Computed values

Within rev-vdW-DF2, the reaction Ta(HN(CH3)2)(N(CH3)2)N* → Ta(N(CH3)2)N* + HN(CH3)2* on N-terminated ε-TaN(10-11) is found to have a Ta-N separation at the saddle point for the dissociating bond of 3.85 Å, an absolute value of the transition-state imaginary frequency, frozen slab of 77 cm-1, a Bader charge on the adsorbate in the transition state (net) of 0.13 e and a zero-point energy contribution to the forward activation barrier of -0.09 eV.